formula	symmetry	theory	result
Ba6Pt2Au	P-31m	r2SCAN+rVV10	worst-axis ρ$_{0λ}$ 36.3 ×10⁻¹⁶ Ω m²
sodium calcium plutonium bromide NaCaPuBr$_6$	P-31c	HSE06	calculated minimum direct band gap 3.50 eV
FrEuSb	P4/nmm	r2SCAN+rVV10	electron eff. mass (ab plane) 1.2 mₑ; effective electron mass in the c direction 0.98 mₑ
BaPt$_2$AlSn intermetallic	P2$_1$/m	r2SCAN	EFG tensor eigenvalue V$_{zz}$ for Ba -4.26 ×10²¹ V/m²; η$_Q$(Ba) 0.14; magnitude of e²qQ/h at the Ba site 24.3 MHz; max. NQR freq. (Ba) 12.2 MHz; EFG tensor eigenvalue V$_{zz}$ for Al 1.22 ×10²¹ V/m²; η$_Q$(Al) 0.01
NaTlPuBr6	P-31c	r2SCAN+rVV10	atomic volume 35 Å3/atom
Zr2Ag3In3	Pmmm	r2SCAN	worst-axis ρ$_{0λ}$ 18.9 ×10⁻¹⁶ Ω m²
dibarium silicide (Ba$_2$Si)	Pnma	r2SCAN	average QTAIM atomic volume of Ba 32.7 Å3; average QTAIM atomic volume of Si 50.4 Å3
Na3Mg(CO3)(PO4)	P21/m	r2SCAN	m$_e$* (DOS) 0.61 mₑ; effective density of states for electrons at T = 300 K 1.2e+19 cm⁻³; energy difference between the first and second conduction bands 0.96 eV; hole effective mass 11 mₑ; DOS effective mass m*$_{DOS}$ (holes) 14 mₑ; 300 K effective density of valence-band states N$_V$ 1.3e+21 cm⁻³
lithium gadolinium rhodium oxide LiGd$_2$RhO$_6$	P2$_1$/c	r2SCAN	number of electrons in occupied 5d states per Gd atom 1.2; occupied Gd 5d band center relative to the Fermi level -3.51 eV; number of electrons in occupied 4f states per Gd atom 7.1; occupied Gd 4f band center relative to the Fermi level -3.15 eV; number of electrons in occupied 4d states per Rh atom 6.7; occupied Rh 4d band center relative to the Fermi level -4.41 eV
BaCuBi intermetallic	P6$_3$/mmc	r2SCAN+rVV10	D(E$_F$) 0.036 per eV per atom
manganese gold fluoride MnAu$_2$F$_8$	P2$_1$/c	r2SCAN+U	calculated minimum direct band gap 1.51 eV; calculated band gap in the presence of spin-orbit coupling 1.56 eV
Sr$_8$CuIn$_2$ intermetallic	C2/m	r2SCAN	formation energy per atom -0.2 eV atom⁻¹